Simulation summary

| formula | symmetry | functional | volume [A^3/atom] |
|---|---|---|---|
| Mg$_{2}$Ni$_{3}$As | P6$_{3}$/mmc | DFT-PBEsol | 13.3 |
| ordered AlSb$_{0.5}$P$_{0.5}$ | I$\bar{4}$2d | DFT-r2SCAN | 25.8 |